Computed values

4H-SiC (P63mc), Al on Si's site next to Si on C's site, 4H polytype, charge +1, on the Si site with 4 C at 1.88 to 1.89 Å and the C site with 4 Si at 1.89 Å / DFT (r2SCAN) (remark: such values missed their lab check; the frozen core may make Si's shifts 10 to 20% too large) / initial-state Si 2p BE shift vs. pristine bulk (one atom, 1.2 Å from defect center) -0.50 eV / initial-state contribution to the Si 2p XPS binding-energy shift from the pristine crystal, averaged over 3 atoms 2.9 Å from the defect centre -0.04 eV / initial-state contribution to the Si 2p XPS binding-energy shift from the pristine crystal, averaged over 3 atoms 3.5 Å from the defect centre 0.65 eV / initial-state Si 2p BE shift vs. pristine bulk (one atom, 5.5 Å from defect center) 0.66 eV